{"formula": "gaseous OsO3F2", "case": "name: difluorotrioxoosmium", "xc": "PBE0-D3(BJ)//ωB97X-D3(BJ)", "remark": "not checked against measurements; the double hybrid and the other functionals disagree", "ionisation energy (vertical) [eV]": 13.20, "ionization energy (adiabatic) [eV]": 12.08, "VDE (anion) [eV]": 4.34}